Computed values

With transition-state theory on RPBE with PBEsol's prefactor, we obtain for a single Pd adatom at a B step (with a triangular microfacet) of Ru(0001) (remark: the same calculation in r2SCAN+rVV10 missed its lab check on barriers; only a scale, as the barrier is under 3 kT) a rate per path of hopping on the terrace (400 °C) of 1e+11 s⁻¹.
Calculations on C-site Fe in 4H-CSi (#186) (4H polytype, quasi-cubic (k) C site, charge state +1, 1 unpaired electron, Fe relaxed off-site into an interstitial-beside-vacancy configuration, no free-carrier scattering, 1×10²⁰ cm⁻³, direction-averaged) with HSE06 (partly with r2SCAN force constants) + T-matrix and Boltzmann transport (remark: the same calculation in r2SCAN missed its lab check on dopants that give free carriers; leaves out scattering by the defect's spin or reorientation; may not be converged in the phonon mesh; from a small supercell, whose images affect the defect strongly) yield a lattice thermal conductivity at 300 K (with only the defect's mass change) of 252 W/(m K).